Computed values

When an O atom (bonded to 1 In, 1 Ga and 1 Zn; 3.30 Å from the defect) at interstitial H (charge -1; as H on metal; nearest metals Zn at 1.7 Å, Zn at 1.7 Å, Zn at 2.6 Å, Zn at 2.8 Å and Zn at 3.3 Å) in non-crystalline InGaZnO4 is calculated with HSE06 on r²SCAN geometries (remark: such values missed their lab check; a learned potential made the glass; usually not the lowest form at this charge; includes a lasting rearrangement of the glass), the quadrupole coupling C_Q of ¹⁷O is 5.19 MHz.